Calculated properties

At the DFT-LDA level, ordered MgSi0.25Ge0.75N2 (space group P1, No. 1) shows a mixing enthalpy with respect to Pna21 MgGeN2 and Pna21 MgSiN2 of 3.155 meV/atom.